DFT results

1. clean W(110), methoxo(methyl)bis(methylcyclopentadienyl)hafnium adsorbed on a full inhibitor layer of acetylacetone (enol) (bound by Hacac → C5H7O2* + ½ H2; 2.7 per nm²), less one molecule per cell,, cell footprint 1.48 nm²: optB88-vdW//r2SCAN+rVV10 (remark: not checked against measurements) energy of molecular adsorption, with negative values meaning bound -1.35 eV
2. clean Cu(111), RuO4 adsorbed on a full inhibitor layer of 1,2,4-triazole (bound by triazole → C2H2N3* + ½ H2; 5.4 per nm²), cell footprint 1.48 nm²: optB88-vdW//r2SCAN+rVV10 (remark: not checked against measurements; it binds more strongly between the inhibitors) energy of molecular adsorption, with negative values meaning bound -0.54 eV
3. amorphous SiO₂ with 4.1 OH per 100 Å² of surface, tetrakis(dimethylamido)hafnium adsorbed on a full inhibitor layer of butyl(dimethylamino)dimethylsilane (bound by SiMe2(nBu)(NMe2) + H* → SiC6H15* + C2H7N; 2.1 per nm²), less one molecule per cell,, cell footprint 1.45 nm²: optB88-vdW//r2SCAN+rVV10 (remark: not checked against measurements; one patch of a glass that a learned potential made; the slab has a lower form) energy of molecular adsorption, with negative values meaning bound -1.44 eV
4. bare TiN(100), MoO2Cl2 adsorbed on a full inhibitor layer of aniline (bound by aniline → C6H6N* + ½ H2; 4.5 per nm²), 1.78 nm² cell: rev-vdW-DF2//r2SCAN+rVV10 (remark: not checked against measurements; it binds more strongly between the inhibitors; its electronic state is in doubt) energy of molecular adsorption, with negative values meaning bound -0.35 eV
5. non-crystalline Si₃N₄ with 4.3 surface NH₂ and 4.3 surface NH per square nanometer, ethanol adsorbed, cell footprint 1.16 nm²: optB88-vdW//r2SCAN+rVV10 (remark: not checked against measurements; one patch of a glass that a learned potential made; the slab has a lower form) energy of molecular adsorption, with negative values meaning bound -0.90 eV
6. bare Mo(110), bis(ethylcyclopentadienyl)ruthenium adsorbed on a full inhibitor layer of trimethoxy(propyl)silane (bound by Si(nPr)(OMe)3 → SiC5H13O2* + CH2O* + ½ H2; 2.0 per nm²), less one molecule per cell,, 1.54 nm² cell: rev-vdW-DF2//r2SCAN+rVV10 (remark: not checked against measurements) energy of molecular adsorption, with negative values meaning bound -1.50 eV
7. amorphous Al₂O₃ with 7.2 OH per 100 Å² of surface, WCl5 adsorbed on a full inhibitor layer of acetic acid (bound by AcOH + OH* → C2H3O2* + H2O; 5.4 per nm²), less one molecule per cell,, cell footprint 1.11 nm²: HSE06-D3(BJ)//r2SCAN+rVV10 (remark: not checked against measurements; one patch of a glass that a learned potential made; the reference layer relaxed to a lower form; the slab has a lower form) energy of molecular adsorption, with negative values meaning bound -1.74 eV
8. amorphous HfO₂ with 6.7 OH per 100 Å² of surface, HCOOH adsorbed, cell footprint 1.19 nm²: rev-vdW-DF2//r2SCAN+rVV10 (remark: not checked against measurements; one patch of a glass that a learned potential made) energy of molecular adsorption, with negative values meaning bound -1.07 eV
9. bare C54-phase TiSi₂(001), tetrakis(dimethylamido)hafnium adsorbed on a full inhibitor layer of butylphosphonic acid (bound by BuPO3H2 → PC4H10O3* + H*; 3.8 per nm²), less one molecule per cell,, cell footprint 1.57 nm²: rev-vdW-DF2//r2SCAN+rVV10 (remark: not checked against measurements; the slab has a lower form) energy of molecular adsorption, with negative values meaning bound -0.82 eV
10. amorphous MoO₃ with an OH density of 4.1 nm⁻², as a model of native Mo oxide, HfCl4 adsorbed on a full inhibitor layer of aniline (bound by aniline + OH* → C6H6N* + H2O; 2.7 per nm²), less one molecule per cell,, cell footprint 1.46 nm²: r2SCAN+rVV10 (remark: not checked against measurements; one patch of a glass that a learned potential made) energy of molecular adsorption, with negative values meaning bound -1.37 eV
11. amorphous Ta₂O₅ with 4.7 OH per 100 Å² of surface, tetrakis(dimethylamido)hafnium adsorbed on a full inhibitor layer of ethanol (bound by EtOH + OH* → C2H5O* + H2O; 4.7 per nm²), cell footprint 1.27 nm²: HSE06-D3(BJ)//r2SCAN+rVV10 (remark: not checked against measurements; one patch of a glass that a learned potential made; the slab has a lower form) energy of molecular adsorption, with negative values meaning bound -1.29 eV
12. clean Ru(0001), bis(ethylcyclopentadienyl)ruthenium adsorbed on a full inhibitor layer of CF3COOH (bound by CF3COOH → C2O2F3* + ½ H2; 6.3 per nm²), less one molecule per cell,, cell footprint 1.57 nm²: optB88-vdW//r2SCAN+rVV10 (remark: not checked against measurements; the inhibitors move aside, over an unknown barrier) energy of molecular adsorption, with negative values meaning bound -1.20 eV
13. a-WO₃ with 4.1 OH/nm² (W native oxide model), bis(acetylacetonato)dioxomolybdenum adsorbed, cell footprint 1.46 nm²: optB88-vdW//r2SCAN+rVV10 (remark: not checked against measurements; one patch of a glass that a learned potential made) energy of molecular adsorption, with negative values meaning bound -1.67 eV
14. AlN(0001) with every outermost Al atom capped, 75% by NH₂ and 25% by NH₃, dimethylbis(methylcyclopentadienyl)hafnium adsorbed, cell footprint 1.00 nm²: r2SCAN+rVV10 (remark: not checked against measurements; the polar slab has an unscreened field) energy of molecular adsorption, with negative values meaning bound -0.74 eV
15. amorphous TiO₂ with 4.1 OH per 100 Å² of surface, HfCl4 adsorbed on a full inhibitor layer of bis(dimethylamino)dimethylsilane (bound by SiMe2(NMe2)2 + H* → SiC4H12N* + C2H7N; 2.0 per nm²), cell footprint 1.46 nm²: rev-vdW-DF2//r2SCAN+rVV10 (remark: not checked against measurements; one patch of a glass that a learned potential made) energy of molecular adsorption, with negative values meaning bound -0.91 eV
16. wurtzite CoO(0001) with 5.7 bridging OH per nm² (a model of cobalt's native oxide), (cyclopentadienyl)trimethoxohafnium adsorbed, 1.40 nm² cell: optB88-vdW//r2SCAN+rVV10 (remark: not checked against measurements; includes a rearrangement of the surface; this method nearly closes the oxide's gap) energy of molecular adsorption, with negative values meaning bound -2.20 eV